1. (11-20)-oriented NaSmS₂ surface (space group R-3m), 4.0 Å film: DFT (LDA) DOS near EF (about ±0.2 eV) 2.570 states/eV per atom, spin polarisation in the vicinity of the Fermi level 100 %, largest local magnetic moment (spin contribution) 5.202 μB
2. ordered W₀.₇₅Mo₀.₂₅Se₂ (space group P-6m2), Cuᵢ (q = 0) defect, 36-atom cell, from the pure elements: PET-OMat-S+D3(BJ) (machine-learned potential) E_f 1.74 eV
3. (100)-oriented NbW₂ surface (space group Fmmm), 6.4 Å film: SevenNet-0 (machine-learned potential) surface energy σ 3.66 J/m2
4. Hf2S2SeTe (space group P3m1), Lu substituting for Hf (6-fold site), 1 in 8: r2SCAN+D3(BJ) DOS near EF (about ±0.4 eV) 0.196 states/eV per atom
5. ordered Sn₀.₅Si₀.₅O₂ (space group C222₁), V(Sn) (q = 0) defect, 24-atom cell: DFT-PBE (remark: doubtful: the cell isn't fully relaxed) total magnetization of the cell 0.000 μB, largest local magnetic moment (spin contribution) 0.597 μB
6. AlIn3Sb4 (space group Pm-3m): DFT-PBEsol formation enthalpy 0.04 eV atom⁻¹
7. CsNC (space group Amm2): DFT-HSE06 computed electronic band gap 5.77 eV
8. In₂CO (space group R3m), Oᵢ (q = 0) defect, 28-atom cell: DFT-PBE maximum displacement of a host atom from its unrelaxed position 0.549 angstrom